Calculated properties

With r2SCAN meta-GGA, we obtain for La2RhAg (space group R3m) a La–Rh nearest-neighbor distance of 2.87 Å and a La–Ag nearest-neighbor distance of 3.25 Å.

With r2SCAN meta-GGA, we obtain for tetragonal Pu2Pt4GaSi3 (space group P-4m2) a Pt–Si nearest-neighbor distance of 2.37 Å, a Pt–Ga nearest-neighbor distance of 2.49 Å and a Pu–Pt nearest-neighbor distance of 3.20 Å.

With r²SCAN+rVV10, we obtain for monoclinic Rb2Tl2Te2Se (space group C2/m) a Tl–Se nearest-neighbor distance of 2.74 Å, a Tl–Te nearest-neighbor distance of 3.05 Å and a Rb–Se nearest-neighbor distance of 3.40 Å.

With r2SCAN meta-GGA, we obtain for LaYO2 (space group R-3m) an Y–O nearest-neighbor distance of 2.17 Å and a La–O nearest-neighbor distance of 2.47 Å.